Relaxed structures from a DFT study of interstitial F at the In core of the 90° Shockley partial in InP (F-43m)

They can include metastable forms and reference structures, such as a clean host or a free molecule. Learned potentials proposed many of the starting structures, and made any amorphous part.

The defect in the dipole's cell (FIn288P288, charge +1), relaxed in r2SCAN:
577
Lattice="20.4103 -20.5032 0.021 22.9027 20.5032 -0.0398 0 0 16.707" pbc="T T T"
P 11.417 -10.667 0.022
P 28.302 -7.268 -0.003
In 8.946 -6.371 0.016
In 30.702 -6.437 0.02
P 30.783 -3.87 0.006
P 37.69 -3.937 -0.003
P 8.85 -3.815 0.016
In 3.956 -2.982 0.007
In 1.097 0.423 0.005
In 8.09 0.405 0.023
P 36.875 2.933 -0.008
In 24.501 3.867 -0.017
P 17.441 6.444 -0.003
P 24.604 6.421 -0.009
P 31.885 6.36 0.038
In 19.839 7.28 -0.009
In 27.025 7.266 -0.002
In 34.308 7.251 -0.007
P 12.646 9.779 -0.016
P 19.839 9.828 0
P 27.054 9.826 -0.007
In 15.039 10.619 0.028
In 22.236 10.69 -0.012
In 29.473 10.682 0.007
P 22.179 13.247 -0.017
P 29.437 13.245 -0.015
In 17.389 14.019 -0.006
In 24.584 14.101 -0.022
In 19.635 17.489 -0.032
P 3.523 -0.444 0.071
In 15.189 0.658 0.066
In 31.871 3.781 0.112
P 15.004 13.166 0.085
In 33.185 -3.092 0.286
F 13.257 0.045 0.541
P 33.934 -0.621 0.901
P 36.005 -0.634 1.742
In 11.557 0.571 1.754
P 12.74 -3.72 1.937
In 12.666 -6.307 2.032
In 15.264 -2.953 2.044
P 30.059 -0.502 2.003
In 25.408 0.445 1.986
In 40.841 0.445 2.04
P 11.401 3.085 2.022
In 6.737 3.899 2.039
In 9.051 7.284 2.031
In 23.219 17.506 2.05
P 22.833 20.052 2.049
P 17.618 -17.509 2.089
In 20.028 -16.65 2.095
P 19.908 -14.096 2.092
P 27.073 -14.06 2.068
In 15.029 -13.267 2.098
In 22.314 -13.243 2.091
P 15.035 -10.686 2.093
P 22.284 -10.687 2.085
P 29.445 -10.68 2.075
In 31.856 -9.905 2.084
In 10.214 -9.767 2.116
In 17.463 -9.829 2.093
In 24.682 -9.824 2.086
P 31.844 -7.368 2.089
P 17.519 -7.26 2.097
P 24.721 -7.269 2.082
P 10.226 -7.179 2.103
In 19.947 -6.411 2.087
In 27.12 -6.425 2.081
P 27.23 -3.867 2.071
P 5.215 -3.819 2.107
P 20.106 -3.848 2.09
In 36.514 -3.147 2.101
In 22.533 -2.972 2.075
In 29.626 -3.043 2.091
In 7.634 -2.919 2.136
P 22.969 -0.433 2.055
In 4.759 0.429 2.144
In 18.36 0.426 2.132
P 4.379 2.975 2.074
P 18.515 2.984 2.077
P 25.717 2.992 2.059
In 35.545 3.72 2.079
In 28.171 3.825 2.07
In 13.793 3.911 2.082
In 20.915 3.858 2.076
P 35.507 6.317 2.068
P 13.832 6.445 2.073
P 21.008 6.411 2.082
P 28.246 6.391 2.08
In 30.679 7.239 2.131
In 16.238 7.252 2.09
In 23.411 7.281 2.081
P 16.24 9.795 2.111
P 23.436 9.838 2.08
P 30.706 9.82 2.096
In 18.632 10.654 2.09
In 25.847 10.696 2.08
P 18.581 13.206 2.092
P 25.808 13.257 2.071
In 20.967 14.08 2.075
In 28.223 14.124 2.076
P 20.832 16.636 2.057
In 34.224 -6.546 2.219
P 15.972 -0.466 2.163
P 33.036 2.882 2.249
P 7.216 -0.379 2.268
P 34.166 -4.008 2.406
In 32.359 0.414 2.65
P 12.324 -0.456 3.95
In 28.841 0.427 4.035
In 37.082 0.424 3.991
In 11.618 -2.937 4.108
P 26.458 -0.443 4.125
P 39.559 -0.442 4.057
P 14.937 2.985 4.142
P 36.847 2.968 4.149
P 7.864 3.104 4.148
In 39.285 3.837 4.13
In 10.24 3.963 4.146
P 10.249 6.494 4.123
P 24.432 16.644 4.142
In 19.635 17.522 4.133
P 21.219 -17.522 4.182
In 23.617 -16.661 4.187
P 16.273 -14.106 4.18
P 23.5 -14.108 4.179
In 25.893 -13.251 4.175
In 18.694 -13.25 4.179
P 11.42 -10.68 4.195
P 18.676 -10.689 4.176
P 25.851 -10.701 4.172
In 28.247 -9.874 4.168
In 13.833 -9.77 4.172
In 21.09 -9.836 4.174
P 21.142 -7.276 4.17
P 28.249 -7.333 4.171
P 13.859 -7.183 4.153
In 30.661 -6.598 4.184
In 16.31 -6.369 4.178
In 23.547 -6.408 4.168
In 9.023 -6.249 4.196
P 30.644 -4.074 4.163
P 23.693 -3.852 4.161
P 37.701 -3.91 4.203
P 16.43 -3.8 4.178
P 9.048 -3.639 4.201
In 3.931 -2.994 4.187
In 18.907 -2.979 4.172
In 26.097 -2.989 4.157
P 3.523 -0.453 4.185
In 1.121 0.431 4.155
In 14.719 0.436 4.183
In 21.828 0.436 4.176
P 29.362 2.946 4.181
P 22.095 2.988 4.16
In 17.336 3.839 4.164
In 24.514 3.857 4.15
P 17.409 6.391 4.177
P 24.619 6.419 4.162
P 31.881 6.351 4.242
In 34.311 7.235 4.163
In 12.652 7.283 4.164
In 19.808 7.251 4.17
In 27.039 7.28 4.164
P 12.641 9.819 4.169
P 19.827 9.804 4.174
P 27.079 9.848 4.163
In 15.049 10.609 4.208
In 22.223 10.675 4.169
In 29.501 10.729 4.175
P 22.171 13.231 4.162
P 29.503 13.311 4.159
In 17.392 14.038 4.186
In 24.573 14.09 4.157
P 19.401 -0.45 4.251
In 31.854 3.772 4.331
P 15.025 13.147 4.261
In 8.344 0.589 4.4
In 32.93 -3.131 4.486
P 32.261 -0.64 5.125
In 10.822 0.588 5.713
P 30.183 -0.636 5.945
P 36.122 -0.506 6.136
In 40.811 0.43 6.148
P 20.112 -3.856 6.249
In 29.588 -3.13 6.236
In 25.379 0.459 6.243
P 11.426 3.039 6.184
P 25.697 3.003 6.249
In 20.901 3.84 6.246
In 13.812 3.867 6.242
In 28.136 3.855 6.242
P 13.833 6.417 6.238
In 9.057 7.282 6.228
In 23.407 7.266 6.248
P 25.8 13.24 6.243
In 20.97 14.091 6.247
In 28.213 14.101 6.242
P 20.83 16.649 6.225
In 23.217 17.519 6.228
P 22.841 20.069 6.197
P 17.594 -17.52 6.262
In 20.012 -16.664 6.268
P 19.898 -14.107 6.269
P 27.076 -14.067 6.276
In 22.305 -13.254 6.269
In 15.07 -13.223 6.268
P 15.051 -10.656 6.257
P 22.276 -10.696 6.265
P 29.447 -10.679 6.26
In 31.852 -9.883 6.284
In 10.216 -9.771 6.282
In 17.478 -9.817 6.261
In 24.674 -9.834 6.258
P 17.53 -7.256 6.25
P 24.708 -7.28 6.258
P 31.844 -7.344 6.295
P 10.228 -7.183 6.28
In 27.11 -6.454 6.261
In 19.956 -6.412 6.257
In 12.669 -6.312 6.269
P 27.195 -3.901 6.256
P 5.195 -3.849 6.265
P 12.741 -3.725 6.282
In 36.506 -3.054 6.275
In 22.536 -2.982 6.251
In 7.603 -2.927 6.273
In 15.248 -2.919 6.292
P 6.984 -0.436 6.327
P 22.975 -0.445 6.259
In 4.613 0.424 6.302
In 18.126 0.429 6.301
P 4.373 2.981 6.26
P 18.493 2.972 6.253
In 35.637 3.843 6.278
In 6.742 3.888 6.266
P 21.002 6.398 6.254
P 28.235 6.414 6.261
P 35.556 6.403 6.254
In 16.231 7.245 6.27
In 30.666 7.265 6.306
P 16.241 9.791 6.294
P 23.433 9.825 6.253
P 30.701 9.838 6.27
In 18.634 10.645 6.264
In 25.845 10.68 6.251
P 18.591 13.195 6.264
In 34.236 -6.535 6.365
P 15.656 -0.379 6.396
P 33.219 2.937 6.43
P 34.19 -3.992 6.484
In 33.845 0.461 6.823
P 10.557 -0.442 8.067
In 29.148 0.433 8.186
In 37.358 0.401 8.169
In 25.887 -13.204 8.349
P 25.87 -10.655 8.348
In 28.273 -9.82 8.346
P 21.14 -7.27 8.349
P 13.894 -7.232 8.333
In 16.335 -6.401 8.344
In 23.549 -6.405 8.348
P 16.488 -3.845 8.334
P 23.702 -3.844 8.341
In 18.935 -2.993 8.341
In 26.109 -2.964 8.337
In 11.264 -2.913 8.27
P 19.377 -0.459 8.328
P 39.741 -0.458 8.28
P 26.665 -0.438 8.251
In 21.782 0.439 8.318
P 36.874 2.933 8.346
P 7.926 2.981 8.328
P 22.081 2.987 8.337
P 29.398 2.975 8.308
P 15.006 3.099 8.335
In 10.283 3.896 8.286
In 17.381 3.9 8.344
In 24.499 3.865 8.336
In 39.287 3.852 8.324
P 10.251 6.441 8.303
P 24.603 6.419 8.344
In 12.651 7.252 8.326
In 19.837 7.281 8.345
In 34.308 7.251 8.346
P 12.646 9.79 8.337
P 27.053 9.826 8.346
In 22.238 10.692 8.342
P 22.181 13.248 8.337
P 29.438 13.245 8.34
In 17.39 14.022 8.348
In 24.585 14.102 8.332
P 24.45 16.658 8.315
In 19.636 17.49 8.321
P 21.21 -17.524 8.358
In 23.605 -16.66 8.364
P 16.276 -14.092 8.362
P 23.505 -14.101 8.357
In 18.697 -13.241 8.359
P 11.417 -10.668 8.376
P 18.673 -10.68 8.353
In 13.842 -9.803 8.354
In 21.089 -9.83 8.352
P 28.302 -7.267 8.352
In 8.947 -6.372 8.371
In 30.703 -6.437 8.373
P 30.783 -3.871 8.359
P 37.691 -3.935 8.351
P 8.847 -3.816 8.373
In 3.957 -2.981 8.363
P 3.527 -0.444 8.424
In 1.101 0.425 8.357
In 8.165 0.407 8.406
P 17.444 6.44 8.354
P 31.885 6.36 8.392
In 27.023 7.266 8.351
P 19.842 9.83 8.354
In 15.041 10.624 8.383
In 29.472 10.682 8.361
P 15.005 13.17 8.439
In 14.54 0.587 8.536
In 31.871 3.781 8.465
In 33.185 -3.092 8.64
P 33.933 -0.621 9.254
In 12.058 0.594 9.836
P 36.005 -0.633 10.095
P 12.754 -3.716 10.288
In 25.417 0.445 10.33
P 17.617 -17.509 10.442
In 20.027 -16.649 10.447
P 19.907 -14.096 10.445
P 27.077 -14.063 10.421
In 22.313 -13.243 10.444
P 15.034 -10.687 10.448
P 22.283 -10.686 10.439
P 29.446 -10.681 10.429
In 31.856 -9.902 10.439
In 17.463 -9.832 10.444
In 24.682 -9.824 10.439
P 31.844 -7.365 10.444
P 17.521 -7.265 10.443
P 24.721 -7.269 10.436
In 19.948 -6.415 10.437
In 27.12 -6.424 10.436
In 12.671 -6.298 10.387
P 20.109 -3.855 10.435
P 27.23 -3.866 10.425
In 22.534 -2.974 10.424
In 29.627 -3.043 10.444
In 15.282 -2.935 10.4
P 30.059 -0.502 10.357
P 15.922 -0.449 10.438
P 22.982 -0.436 10.384
In 18.295 0.424 10.439
In 40.84 0.446 10.392
P 4.383 2.975 10.426
P 11.426 3.039 10.371
P 18.517 2.978 10.428
P 25.72 2.993 10.41
In 35.544 3.72 10.433
In 28.173 3.826 10.422
In 6.744 3.895 10.388
In 13.785 3.947 10.39
In 20.911 3.854 10.429
P 35.507 6.317 10.422
P 21.009 6.409 10.434
P 28.247 6.393 10.433
P 13.841 6.476 10.431
In 9.057 7.283 10.382
In 16.247 7.263 10.441
In 23.41 7.28 10.434
P 23.437 9.838 10.433
P 30.707 9.822 10.449
In 18.636 10.66 10.443
In 25.848 10.697 10.434
P 18.584 13.211 10.445
P 25.81 13.258 10.425
In 20.969 14.083 10.428
In 28.225 14.124 10.431
P 20.833 16.638 10.41
In 23.22 17.508 10.403
P 22.832 20.053 10.398
In 15.028 -13.267 10.452
In 10.215 -9.764 10.469
P 10.231 -7.176 10.457
P 5.218 -3.819 10.461
In 36.514 -3.146 10.454
In 7.64 -2.919 10.499
In 4.77 0.43 10.491
In 30.68 7.24 10.484
P 16.246 9.806 10.465
In 34.224 -6.544 10.573
P 7.225 -0.381 10.62
P 33.036 2.882 10.603
P 34.166 -4.007 10.761
In 32.359 0.413 11.005
P 12.324 -0.407 12.242
In 37.081 0.424 12.345
In 11.643 -2.879 12.445
P 39.56 -0.441 12.41
In 28.84 0.427 12.388
P 21.218 -17.521 12.534
In 23.616 -16.66 12.536
P 16.273 -14.106 12.534
P 23.5 -14.108 12.532
In 25.893 -13.251 12.524
In 18.694 -13.249 12.532
P 11.42 -10.679 12.548
P 18.675 -10.689 12.529
P 25.851 -10.7 12.526
In 28.247 -9.874 12.521
In 13.832 -9.768 12.527
In 21.089 -9.835 12.528
P 21.141 -7.275 12.524
P 28.248 -7.333 12.525
P 13.859 -7.18 12.509
In 30.661 -6.598 12.539
In 16.314 -6.382 12.525
In 23.546 -6.406 12.521
In 9.029 -6.238 12.548
P 30.643 -4.074 12.517
P 16.442 -3.818 12.522
P 23.691 -3.849 12.514
In 3.931 -2.995 12.538
In 18.913 -2.986 12.518
In 26.097 -2.987 12.51
P 3.519 -0.454 12.526
P 19.443 -0.462 12.522
P 26.456 -0.441 12.477
In 1.118 0.431 12.504
In 14.729 0.413 12.498
In 21.857 0.437 12.502
P 29.363 2.947 12.534
P 14.936 2.975 12.458
P 22.102 2.99 12.51
P 36.847 2.968 12.502
P 7.868 3.1 12.498
In 17.327 3.835 12.504
In 39.285 3.837 12.484
In 10.252 3.945 12.458
In 24.519 3.86 12.502
P 17.413 6.389 12.527
P 24.622 6.421 12.514
P 10.252 6.482 12.472
In 34.311 7.236 12.517
In 12.649 7.287 12.517
In 19.809 7.25 12.52
In 27.041 7.282 12.517
P 12.64 9.824 12.526
P 19.828 9.804 12.527
P 27.082 9.851 12.517
In 22.224 10.676 12.521
In 29.503 10.733 12.528
P 22.172 13.232 12.515
P 29.509 13.315 12.513
In 17.392 14.039 12.54
In 24.573 14.09 12.51
P 24.431 16.644 12.496
In 19.635 17.523 12.486
P 37.701 -3.909 12.557
P 9.066 -3.629 12.555
P 31.881 6.351 12.596
In 15.049 10.611 12.561
P 15.025 13.148 12.616
In 8.345 0.583 12.748
In 31.855 3.772 12.685
In 32.929 -3.13 12.841
P 32.259 -0.64 13.48
In 10.832 0.607 14.033
P 30.18 -0.636 14.3
P 36.122 -0.506 14.49
In 40.812 0.43 14.501
P 11.416 3.05 14.53
In 13.8 3.86 14.53
P 22.841 20.069 14.549
P 17.594 -17.52 14.616
In 20.011 -16.663 14.621
P 19.897 -14.106 14.623
P 27.074 -14.065 14.626
In 22.305 -13.253 14.621
In 15.07 -13.223 14.622
P 15.051 -10.655 14.61
P 22.275 -10.695 14.619
P 29.446 -10.682 14.612
In 31.851 -9.884 14.64
In 10.218 -9.767 14.635
In 17.479 -9.818 14.616
In 24.673 -9.832 14.611
P 17.53 -7.256 14.606
P 24.707 -7.278 14.613
P 10.23 -7.178 14.633
In 27.108 -6.453 14.615
In 19.955 -6.41 14.611
In 12.667 -6.297 14.621
P 5.193 -3.852 14.618
P 20.113 -3.852 14.603
P 27.193 -3.899 14.61
P 12.739 -3.703 14.632
In 29.586 -3.129 14.59
In 36.505 -3.054 14.628
In 15.26 -2.965 14.64
In 22.538 -2.978 14.604
In 7.604 -2.936 14.619
P 15.832 -0.445 14.618
P 22.974 -0.441 14.608
In 4.591 0.424 14.647
In 18.271 0.422 14.584
In 25.379 0.46 14.596
P 4.369 2.981 14.611
P 18.502 2.977 14.597
P 25.699 3.005 14.603
In 20.91 3.846 14.595
In 35.637 3.843 14.632
In 6.738 3.891 14.606
In 28.138 3.856 14.595
P 13.835 6.409 14.589
P 21.006 6.403 14.606
P 28.237 6.415 14.614
P 35.556 6.404 14.607
In 16.231 7.244 14.613
In 9.056 7.278 14.571
In 23.411 7.268 14.601
P 16.24 9.79 14.647
P 23.434 9.826 14.607
P 30.702 9.841 14.623
In 18.634 10.644 14.615
In 25.845 10.68 14.605
P 18.591 13.194 14.617
P 25.799 13.239 14.596
In 20.969 14.09 14.6
In 28.213 14.099 14.594
P 20.829 16.648 14.578
In 23.216 17.519 14.58
P 31.844 -7.344 14.651
In 34.235 -6.536 14.719
P 6.955 -0.451 14.651
In 30.667 7.267 14.66
P 34.19 -3.993 14.838
P 33.219 2.937 14.784
In 33.845 0.462 15.176
P 10.484 -0.434 16.419
In 29.142 0.434 16.542
In 37.358 0.401 16.523
In 11.266 -2.892 16.628
P 39.742 -0.459 16.634
P 26.657 -0.436 16.61
In 10.257 3.904 16.613
P 21.209 -17.525 16.712
In 23.604 -16.66 16.717
P 16.277 -14.092 16.715
P 23.504 -14.101 16.71
In 18.697 -13.24 16.714
In 25.885 -13.203 16.7
P 18.674 -10.678 16.71
P 25.87 -10.655 16.701
In 13.842 -9.801 16.706
In 21.089 -9.827 16.707
In 28.272 -9.821 16.697
P 21.139 -7.266 16.705
P 13.892 -7.227 16.683
In 16.336 -6.407 16.702
In 23.548 -6.402 16.703
P 16.494 -3.847 16.697
P 23.7 -3.84 16.697
In 18.944 -2.989 16.698
In 26.107 -2.962 16.692
P 19.394 -0.453 16.694
In 21.801 0.441 16.68
P 7.907 2.982 16.678
P 22.084 2.99 16.69
P 29.397 2.976 16.662
P 14.985 3.144 16.675
In 17.4 3.911 16.691
In 39.288 3.852 16.678
P 10.243 6.444 16.656
In 12.648 7.239 16.675
P 24.448 16.657 16.668
